At the PBEsol level, molybdenum diarsenide (MoAs<sub>2</sub>) (space group Pa-3) shows a magnetic moment of 0.66 μ_B/atom. According to SCAN, VFeCoGa (space group F-43m) (+1.6% biaxial strain in the (001) plane) (remark: doubtful) has a magnetic moment of 0.25 μ_B/atom. According to r2SCAN, B2 NiMn has a magnetic moment of 2.40 μ_B/atom. At the PBEsol level, VTi<sub>3</sub> (space group Fm-3m) (remark: doubtful) shows a magnetic moment of 0.05 μ_B/atom. At the PBEsol level, Gd<sub>3</sub>ScO (space group Pm-3m) ((001) plane strained biaxially by -1.2%) (remark: not the ground state) shows a magnetic moment of 4.31 μ_B/atom. At the WC level, Mn<sub>2</sub>Mo (space group I4/mmm) (remark: doubtful) shows a magnetic moment of 1.35 μ_B/atom. At the SOGGA11 level, BaCrF<sub>6</sub> (space group R-3m) shows a magnetic moment of 0.25 μ_B/atom. According to r2SCAN, Y<sub>3</sub>CoZn<sub>2</sub> (space group P4/mmm) has a magnetic moment of 0.09 μ_B/atom. At the PBEsol+SOC level, Cr<sub>5</sub>Pb (space group Cmmm) (remark: doubtful) shows a magnetic moment of 0.35 μ_B/atom. At the PBEsol+SOC level, R-phase BFO ((0001) plane strained biaxially by -3%) shows a magnetic moment of 0.00 μ_B/atom. When BiFeO3 (perovskite) is measured, the saturation moment per atom is 0.01 μB (in a saturating field, 5 K, weak ferromagnetism of canted antiferromagnet, epitaxial film, SQUID magnetometry). According to HSE06, L10 PtMn (uniaxial strain ε = +1.6% along [001]) has a magnetic moment of 0.00 μ_B/atom. At the vdW-DF-C09 level, Ni<sub>3</sub>Zn<sub>3</sub>Si (space group R-3m) (at the lattice parameters of Ni<sub>3</sub>Zn<sub>3</sub>Ga) shows a magnetic moment of 0.00 μ_B/atom.